DFT results

GAM gives Hf₂ZrIrN (space group Cmcm) a theoretical band-gap energy of 0.00 eV.